Simulation summary

Within PET-MAD-S 1.6 (machine-learned potential), KCaAs [P4/nmm] (remark: without LO-TO splitting) is found to have a highest phonon wavenumber at q = 0 (without LO–TO splitting) of 230 cm⁻¹.
Mg3Zn2S5 [R3m] was studied in HSE06, where its calculated E_g^dir equals 3.669 eV.
Within SevenNet-l3i5 (machine-learned potential), cubic AuNiNb6 [#200] is found to have a longitudinal acoustic velocity (polycrystalline average) of 5.106 km s⁻¹, a v_t (polycrystal) of 2.202 km s⁻¹ and a Debye temperature from elastic constants of 285.8 K.
Within PBEsol, cubic HgW3 [#223] is found to have a mean density of states in a window of roughly ±0.2 eV centred on E_F of 0.387 states/eV per atom.
Within PET-OMat-S (machine-learned potential), cubic ZnHgYLa [#216] is found to have an incompressibility of 50 GPa.
monoclinic Au2SrBa3O4Br2 [#8] was studied in r2SCAN, where its ε(0) equals 8.3.
rhombohedral MoV2TaO6 [#146] (at a pressure of 5 GPa) was studied in PBEsol+SOC (remark: doubtful), where its maximum local spin moment equals 1.946 Bohr magnetons and its largest orbital moment magnitude on any atom equals 0.039 Bohr magnetons.
Within HSE06, Ti3Ir2Pt [P4/mmm] is found to have an elastic tensor component C33 of 388.3 GPa, an elastic tensor component C44 of 88.44 GPa, a Poisson's ratio (Voigt–Reuss–Hill average) of 0.327, a longitudinal acoustic velocity (polycrystalline average) of 5.226 km s⁻¹, a v_t (polycrystal) of 2.653 km s⁻¹ and a Debye temperature from elastic constants of 359.5 K.
Within MACE-MPA-0 (machine-learned potential), In2SeBrCl3 [Fmm2] is found to have a cell volume per atom of 33.3 Å³/atom.
Within LDA, rhombohedral AgKF6 [#166] is found to have an elastic tensor component C13 of 14.88 GPa, an elastic tensor component C33 of 66.51 GPa, an elastic tensor component C44 of 6.29 GPa, a Poisson's ratio (Voigt–Reuss–Hill average) of 0.340, a longitudinal acoustic velocity (polycrystalline average) of 3.416 km s⁻¹ and a v_t (polycrystal) of 1.683 km s⁻¹.
Within revTPSS, orthorhombic VMgO3 [#63] (+0.8% (100) biaxial strain) is found to have a maximum local spin moment of 0.977 Bohr magnetons.
trigonal K4Se3S [#156] was studied in PBEsol (remark: doubtful), where its ε(0) equals 7.2.
Within PBEsol, rhombohedral Al3NiHf2 [#166] is found to have a minimum optical phonon frequency ω_min at the Γ point (imaginary modes negative) of 110.1 cm⁻¹.
cubic CuPdHfY [#216] was studied in HSE06, where its formation energy equals -0.43 eV/atom.
trigonal V3NbTa2C3 [#156] was studied in r2SCAN+D3(BJ)-ATM, where its formation energy equals -0.59 eV/atom.
monoclinic InRb2CsBrCl3 [#6] was studied in PBEsol, where its m_e* equals 0.67 m0.